| Formula | Space group | System | Functional | sum of B atomic spin populations [electrons] | sum of N atomic spin populations [electrons] | sum of Ti atomic spin populations [electrons] |
|---|---|---|---|---|---|---|
| BN | F-43m | Ti on B's site, charge 0, spin 1/2, about D2d symmetry | PBEsol on HSE06 geometries | 0.09 | 0.10 | 0.80 |